Simulation summary

bare Rh(111), surface Rh atom (bonded to 9 Rh, and to Cl and Si of the adsorbate; 0.1 Å above the adsorbate-free surface's top heavy atom) beside intact adsorbed SiCl2, coverage 1.01 per nm² / r2SCAN on r2SCAN+rVV10 geometries (remark: at best metastable, as a reacted form is lower) / Bader charge on Rh in the ground state: 0.06 e / QTAIM charge of Rh in the presence of the core hole, including the hole's charge: -0.06 e
Rh atom inserted into amorphous HfSiO4, defect charge 0, ensemble average over cells / DFT-r2SCAN (remark: a learned potential made the glass) / Bader charge on the rhodium (Rh) atom at the migration transition state: 0.22 e / total spin moment at the transition state (TS) of the hop: 1 μ_B / Rh nearest-neighbor distance at the top of the migration barrier: 2.15 Å / network deformation energy of the glass in the activated state of the diffusion hop: 1.07 eV
an extra Rh atom in amorphous HfO2, charge +1, mean over cells / DFT-r2SCAN (remark: a learned potential made the glass; an electronic state is unsure) / Bader charge on the rhodium (Rh) atom at the migration transition state: 0.47 e / total spin moment at the transition state (TS) of the hop: 0.5 μ_B / Rh nearest-neighbor distance at the top of the migration barrier: 1.98 Å / network deformation energy of the glass in the activated state of the diffusion hop: 2.33 eV
lone Rh atom on unsupported monolayer 1H-MoS2 with one S vacancy on the upper face, under 2% in-plane biaxial tension, landing site for approach from below / r2SCAN+rVV10 / net atomic charge of Rh from Bader analysis: 0.30 e / local magnetic moment on the Rh atom from Hirshfeld partitioning: 0.72 μ_B / total spin moment of the cell: 1 μ_B / shortest rhodium–sulfur distance: 2.25 Å / shortest rhodium–molybdenum distance: 2.68 Å
an extra Rh atom in amorphous TiSi, relaxed from the largest voids, mean over sites / DFT-r2SCAN (remark: a learned potential made the glass) / Bader partial charge of rhodium at rest, not at the saddle point: -1.53 e / QTAIM atomic volume of Rh at the equilibrium position: 19.2 Å^3 / magnetic moment on Rh at its relaxed site: 0.0 μ_B / d_min(Rh–X) at rest, X = any neighbouring atom: 2.30 Å
Rh atom inserted into amorphous Ru70Ta30, seeded in the largest open-volume sites and relaxed, site-averaged / DFT-r2SCAN (remark: a learned potential made the glass) / Bader partial charge of rhodium at rest, not at the saddle point: -0.78 e / QTAIM atomic volume of Rh at the equilibrium position: 16.1 Å^3 / magnetic moment on Rh at its relaxed site: 0.0 μ_B / d_min(Rh–X) at rest, X = any neighbouring atom: 2.49 Å